Computed values

DFT-r2SCAN run on Ni3Ge (P63/mmc, no. 194) finished: magnetization M = 0.00 Bohr magnetons per atom
DFT-r2SCAN run on V4Zn5 (I4/mmm) finished: magnetization M = 0.00 Bohr magnetons per atom
DFT-r2SCAN run on Ti3H2 (Immm, no. 71) finished: magnetization M = 0.00 Bohr magnetons per atom
rev-vdW-DF2 run on ScGa7Se20 (Cm, no. 8) finished: magnetization M = 0.00 Bohr magnetons per atom
vdW-DF3-opt2 run on Bi2Sb2S3 (R-3m, no. 166) finished: magnetization M = 0.00 Bohr magnetons per atom
r2SCAN+rVV10 run on Ag2CdSiTeSe3 (P1, no. 1) finished: magnetization M = 0.00 Bohr magnetons per atom
DFT-PBEsol run on LiCrTi2N4 (Imma, no. 74) finished: magnetization M = 0.00 Bohr magnetons per atom
r2SCAN+U run on BaMnF4 (Cmc21, no. 36) finished: magnetization M = 0.00 Bohr magnetons per atom
DFT-r2SCAN run on Cu2SiSeS2 (Imm2) finished: magnetization M = 0.00 Bohr magnetons per atom
r2SCAN+rVV10 run on Eu2InGe (Pbcm, no. 57) finished: magnetization M = 3.58 Bohr magnetons per atom
DFT-r2SCAN run on NiPt8 (I4/mmm) finished: magnetization M = 0.32 Bohr magnetons per atom
DFT-r2SCAN run on TiCrC2 (P63/mmc) finished: magnetization M = 0.00 Bohr magnetons per atom
DFT-r2SCAN run on W3Al2GeSi3 (C2, no. 5) finished: magnetization M = 0.00 Bohr magnetons per atom
r2SCAN+rVV10 run on InSbO4 (Cmmm, no. 65) finished: magnetization M = 0.00 Bohr magnetons per atom
DFT-r2SCAN run on Mg5Ga2 (Ibam, no. 72) finished: magnetization M = 0.00 Bohr magnetons per atom
r2SCANh run on rock-salt GeSe (Fm-3m, no. 225) finished: magnetization M = 0.00 Bohr magnetons per atom